Within optB88-vdW//r²SCAN+rVV10, the reaction [C2H2N3]* + HfCp(NMe2)3 → NMe2* + [C2H2N3]Hf(C5H5)(NMe2)2* (HfCp(NMe2)3 = (cyclopentadienyl)tris(dimethylamido)hafnium) at a full inhibitor layer of 1,2,4-triazole (bound by triazole + OH* → C2H2N3* + H2O; 4.2 per nm²), less one molecule per cell, on non-crystalline HfO₂ with 6.7 surface OH groups per square nanometer (simulation cell cross-section 1.19 nm²) (remark: not checked against measurements; one patch of a glass that a learned potential made) is found to have a ΔE_rxn (separated reactants → adsorbed products) of -0.92 eV.
The reaction HfCl4 → HfCl4* (between the inhibitors) at a full inhibitor layer of pivalic acid (bound by tBuCOOH → C5H9O2* + ½ H2; 3.8 per nm²), less one molecule per cell, on bare Ru(0001) slab (1.57 nm² supercell, gas pressure 10 Pa) was studied in transition-state theory on r²SCAN+rVV10 (remark: not checked against measurements; from a constrained structure, not a true saddle; the inhibitors move aside, over an unknown barrier; the top may be a constrained point on the way into the layer; with estimated vibrations), where its log10 of the first-order pre-exponential factor for reaction of the adsorbed species in s⁻¹ at 250 °C equals 12.4.
The reaction Mo(CO)6 → Mo(CO)5* + CO on α-cristobalite SiO2(101) with 4.9 OCH3 per nm² (1.63 nm² cell) was studied in HSE06-D3(BJ)//r²SCAN+rVV10 (remark: r2SCAN+rVV10 missed its lab check on barriers; a lower, reacted state exists), where its activation energy Ea referenced to the adsorbed state equals 1.43 eV.
MoO2Cl2 adsorbed on a full inhibitor layer of aniline (bound by aniline → C6H6N* + ½ H2; 2.7 per nm²), less one molecule per cell, on bare W(110) slab (simulation cell cross-section 1.48 nm²) was studied in rev-vdW-DF2//r²SCAN+rVV10 (remark: not checked against measurements), where its molecular E_ads, negative for exothermic adsorption equals -5.16 eV.
Within r²SCAN+rVV10, the reaction SiMe2(C2H4CF3)(NMe2) → C7H15F3NSi* + H* (by C-H scission, with the H going to the surface's N; SiMe2(C2H4CF3)(NMe2) = (dimethylamino)dimethyl(3,3,3-trifluoropropyl)silane) on clean TiN(100) surface (simulation cell cross-section 1.16 nm²) (remark: crowded by its periodic images) is found to have a QTAIM charge of the reacting Ti atom at the transition state of 1.84 e, a QTAIM charge of the reacting N atom at the transition state of -1.73 e, a QTAIM charge of the reacting C atom at the transition state of -0.21 e and a QTAIM charge of the reacting H atom at the transition state of 0.36 e.